Computed values

r2SCAN meta-GGA predicts that an O atom (bonded to 2 Ga and 1 Zn; 2.19 Å from the defect) at interstitial H (charge -1; as a hydroxyl; nearest metals Ga at 2.4 Å, Zn at 2.5 Å, Ga at 2.7 Å, Zn at 2.8 Å and Ga at 2.9 Å) in amorphous gallium zinc oxide with an atomic Ga:Zn ratio of 2:1 (remark: such values missed their lab check; a learned potential made the glass; metals trap two of the electrons; includes a lasting rearrangement of the glass) has a C_Q(¹⁷O) of 5.15 MHz and a quadrupolar asymmetry parameter ηQ of 0.81. LAK on r²SCAN geometries predicts that an O atom (bonded to 1 In and 2 Ga; 2.00 Å from the defect) at interstitial H (charge +1; as a hydroxyl; nearest metals Zn at 2.3 Å, Ga at 2.5 Å, Ga at 2.6 Å, Zn at 2.7 Å and Ga at 3.1 Å) in non-crystalline In–Ga–Zn oxide with [In]:[Ga]:[Zn] = 1:3:6 (remark: such values missed their lab check; a learned potential made the glass) has a C_Q(¹⁷O) of 3.78 MHz.